According to DFT-r2SCAN, vacancy-mediated Ni diffusion in cubic W (tungsten) (Pm-3n) (substituting for W, as a complex with a vacant W site) (remark: this method missed its lab check on differences between solutes) has an activation energy of diffusion with equilibrium vacancies of 6.68 eV and an activation energy of diffusion at a fixed vacancy concentration of 2.91 eV.
According to optB86b-vdW on r²SCAN geometries, vacancy-mediated Zr diffusion in cubic RuAl (ruthenium aluminide) (Pm-3m) (Zr on an Ru site next to an Ru vacancy, the lowest-energy complex having Zr shifted to Al's site, μ limits set by elemental references or spontaneous vacancies, other phases excluded) (remark: the same calculation in r2SCAN missed its lab check; an upper bound; diffusion in real samples may be far faster) has an activation energy of diffusion with equilibrium vacancies (Ru-rich) of 3.78 eV and an activation energy of diffusion with equilibrium vacancies (Al-rich) of 2.52 eV.